Calculated properties

Within r²SCAN, monoclinic FeScAlVN4 (Pc) is found to have a ρ of 4.69 g/cm³, an energy relative to competing phases of 122 meV atom⁻¹, an E_coh per atom of 5.72 eV per atom and a N(EF) of 0.22 per eV per atom.